With HSE06 hybrid DFT, we obtain for zinc-blende GaAs [F-43m] a lattice contribution to the a-axis thermal conductivity at room temperature (HSE06 + BTE) of 45.05 W/m-K, a phononic thermal conductivity κph parallel to the crystallographic b axis at room temperature from the BTE at the HSE06 level of 45.05 W/m-K, a phonon thermal conductivity along c at room temperature from Boltzmann transport calculations with the HSE06 hybrid functional of 45.05 W/m-K, a Λ50 at room temperature (phonon BTE, HSE06) of 213.4 nm, an average isotopically pure lattice thermal conductivity at room temperature (BTE, HSE06) of 46.09 W/m-K and a relative weight of the four-phonon channel in the scattering of phonons that carry heat, from HSE06-based Boltzmann transport at room temperature of 10.1 %. In the lab, GaAs (F-43m) shows a thermal conductivity of 0.46 W/(cm K) (300 K).
With HSE06 hybrid DFT, we obtain for Ba₄Bi₂O [I4mm] a calculated Eg (direct) of 1.07 eV.
With DFT-LDA, we obtain for NaCu2Te2 [P-3m1] a total magnetic moment per atom of 0.00 μB/atom.
With r2SCAN with the gap of HSE06, with independent particles, we obtain for Os₂Sn₃ [Pbcn] a maximum principal long-wavelength index of refraction of 4.63 and an E0 (Wemple-DiDomenico model) of 2.6 eV.
Calculations on BaLa2Ru [R-3m] with r2SCAN meta-GGA yield a density ρ of 5.38 g cm⁻³, an E_hull (compound itself excluded from the hull) of 85 meV/atom, a cohesive energy of the solid of 4.20 eV per atom and an electronic density of states at the Fermi level N(EF) of 0.56 per eV per atom.
With HSEsol, of the electrons alone, at long wavelengths, we obtain for AlSb [F-43m] a n_max − n_min of 0.000 and an index of refraction of 3.159. Measurements on it find a refractive index of 3.4 (approximate).
Calculations on N₃PZn₂ [Cmc2₁] with G0W0@r2SCAN, before the exciton yield a calculated G0W0 band gap without excitonic effects of 4.40 eV.
Calculations on the (310) surface of Mn [Im-3m] with r2SCAN meta-GGA yield an electron work function of 3.73 eV. In the lab, Mn (I-43m) shows a work function of 4.1 eV (photoelectric).
Calculations on Co₃GdSi₂ [Imma] with r2SCAN meta-GGA yield a cell volume per atom of 13.4 Å^3/atom.
With r2SCAN meta-GGA, we obtain for Cu2MgGeTeSe3 [Cm] a total magnetic moment per atom of 0.00 μB/atom.
Calculations on Bi₄O₁₁Ta₂ [P-1] with Boltzmann equation in the hybrid HSE06 yield an off-diagonal share of the lattice thermal conductivity at room temperature in an HSE06 BTE calculation of 49.52 %, a κph anisotropy ratio (max/min, 300 K, HSE06-BTE) of 1.60, a lattice contribution to the thermal conductivity at room temperature, minimized over direction (Boltzmann equation, HSE06 hybrid functional) of 1.18 W/m-K, an average phonon linewidth as a percentage of frequency at room temperature from a BTE calculation at the HSE06 level of 5.69 % and a Tr(κph)/3 at room temperature at the HSE06 level of 1.5 W/m-K.
Calculations on Na₅O₅U [C2/m] (temperature: 300) with r2SCAN meta-GGA (remark: without scattering by spins) yield a phonon thermal conductivity κph in the direction where it is highest, from the Boltzmann equation with r2SCAN at room temperature of 3.33 W/m-K, an average lattice thermal conductivity κL at room temperature without isotope scattering (Boltzmann transport equation, r2SCAN) of 2.81 W/m-K, a BTE-calculated LTC along the a axis at room temperature using r2SCAN of 3.16 W/m-K, a κL along b at room temperature (r2SCAN, phonon BTE) of 2.65 W/m-K and a lattice thermal conductivity along [001] at room temperature obtained by solving the BTE with r2SCAN force constants of 2.46 W/m-K.